{"formula": "cubic CaTiO3", "sg": "Pm-3m", "xc": "DFT-r2SCAN", "density [g/cm³]": 3.95, "energy above competing phases [meV/atom]": 66, "cohesive energy [eV/atom]": 6.44, "observed": "CaTiO3 (orthorhombic perovskite, Pnma): density 4.03 g/cm³"}
{"formula": "Er7Mn8O24", "sg": "Pm", "xc": "r²SCAN+U", "density [g/cm³]": 7.75, "energy above competing phases [meV/atom]": 60, "states at Fermi level [per eV per atom]": 0.08}
{"formula": "LiZn2FeS4", "sg": "Pmc2_1, No. 26", "xc": "DFT-r2SCAN", "density [g/cm³]": 3.39, "energy above competing phases [meV/atom]": 63, "cohesive energy [eV/atom]": 3.53}
{"formula": "ThTi6N2", "sg": "P2_12_12, No. 18", "xc": "DFT-r2SCAN", "density [g/cm³]": 6.47, "energy above competing phases [meV/atom]": 24, "cohesive energy [eV/atom]": 5.79, "states at Fermi level [per eV per atom]": 0.63}